DFT results

Within optB88-vdW//rev-vdW-DF2, H₂* dissociation to 2 H* on Ru(101̄5) + 2.4 Me-amd/nm² (1.69 nm² cell, Me-amd: N,N'-dimethylacetamidinate) (remark: the same calculation in rev-vdW-DF2 missed its lab check on clean surfaces' barriers; any barrier to entering the layer is left out) is found to have a saddle-point energy with respect to the gaseous reactant of 0.06 eV.
Within RPBE//rev-vdW-DF2, *MoF₅ → *MoF₄ + *F on Mo(110) predosed with oxygen to 10.7 atoms nm⁻² (slab area 1.12 × 10⁻¹⁴ cm² per cell) (remark: the layer has a lower arrangement that the search missed; the barrier may be too high, as the path starts above the reactants' lowest state; the layer rearranges into a higher form than its reference, and a lower one may exist) is found to have a saddle-point energy with respect to the gaseous reactant of 0.94 eV and an ETS(covered) − ETS(clean), both relative to the gas phase of 3.43 eV.
the dissociation of adsorbed Rh(CH₂CHCH₂)₃ into adsorbed Rh(CH₂CHCH₂)₂(CH₂CHCH) and H on CO-precovered Rh(111) (7.6 CO per nm²) (slab area 1.57 × 10⁻¹⁴ cm² per cell) was studied in RPBE//rev-vdW-DF2 (remark: any barrier to entering the layer is left out), where its saddle-point energy with respect to the gaseous reactant equals 0.92 eV.
Within rev-vdW-DF2, the reaction Ir(EtCp)(CO)2* → Ir(CO)2* + (EtCp)* on Ir(111) precovered with 5.6 CO per nm² (slab area 1.61 × 10⁻¹⁴ cm² per cell) (remark: this method missed its lab check on clean surfaces' barriers; any barrier to entering the layer is left out) is found to have a saddle-point energy with respect to the gaseous reactant of -2.41 eV.